| Formula | Space group | System | Functional | Remark | Migration energy for three-dimensional diffusion excluding zero-point energy [eV] | Activation energy for three-dimensional migration including r2SCAN zero-point energy [eV] |
|---|---|---|---|---|---|---|
| ditantalum nitride | No. 162 | He_i diffusion | RPBE on rescaled r2SCAN geometries | not checked against measurements; reaching this path from the most stable site may cost more | 0.57 | 0.56 |
| cobalt monosilicide | No. 198 | H_i diffusion | PBEsol on rescaled r2SCAN geometries | not checked against measurements; one hop wasn't confirmed by a DFT saddle, so a barrier may be higher | 0.99 | 0.99 |
| HfB2 | P6/mmm | N migration by the interstitial mechanism | RPBE on rescaled r2SCAN geometries | not checked against measurements; a lower path may have been missed | 1.39 | 1.37 |
| tungsten | No. 223 | S_i diffusion | RPBE on rescaled r2SCAN geometries | not checked against measurements | 0.86 | 0.83 |